{"formula": "Zn4Au4Sr3Ba3As8", "sg": "C2/m", "xc": "r²SCAN", "remark": "doubtful: it includes the strain energy of another functional's geometry", "energy relative to the composition-weighted average of Ba3Au2Zn2As4 and Sr3Au2Zn2As4 in their P-3m1 forms [meV per atom]": 8.176}
{"formula": "Zn4Au4Sr5BaAs8", "sg": "C2/m", "xc": "GGA-PBEsol", "energy relative to the composition-weighted average of Ba3Au2Zn2As4 and Sr3Au2Zn2As4 in their P-3m1 forms [meV per atom]": 2.923}